First-principles data

When a Bi substitutional on Zr (BiZr) (next to 3 C and 3 N) in C3 Hf5 N4 Zr2 (space group Cm) (1 in 6) is calculated with r²SCAN, the density of states within about 0.4 eV of the Fermi level is 0.219 states/eV per atom. When a Sn substitutional on Sb (SnSb) in Ca3 N1 Sb1 (space group P6$_{3}$/mmc) (1 in 6) is calculated with HSE (remark: doubtful), the net spin moment of the cell is 0.250 μB and the largest spin moment on one atom is 0.038 μB.